Simulation summary

When YSc2In2N5 in No. 160 (+1.5% axial strain in the [0001] direction) is calculated with DFT (PBEsol), the cell volume per atom is 12 Å³ per atom.
In the lab, SrCu2O2 (I41/amd) shows a band gap of 3.3 eV (tetragonal, direct). We ran DFT (r2SCAN) on SrCu2O2 in No. 141 and found that its theoretical energy gap is 2.1 eV.